Computed values

| crystal | space group | method | energy relative to the R3 structure [meV/atom] |
|---|---|---|---|
| Zr2LaNaO6 | Pmn21 | r2SCAN | -15.52 |